Calculated properties

At the ωB97M-V/SMD//B3LYP-D4 level, TaO(OH)$_2$–OTaO(OH)$_2$ + H$_3$O⁺(aq) (Ta–O acid hydrolysis, Ta$_2$O$_5$ cluster model) (6 extra explicit H2O, [etchant] = 1 M, hydrolysis pathway) (remark: this method missed its lab check; includes the metal's uptake of water; the metal may hold too few waters; forms with a further bridge, which can be much lower, were left out) shows an electronic energy change from isolated reactants to the transition state for tantalum–oxygen bond cleavage of -129.7 kJ mol⁻¹ and an electronic energy of the exit-channel complex relative to the separated-reactant asymptote of -162.9 kJ mol⁻¹.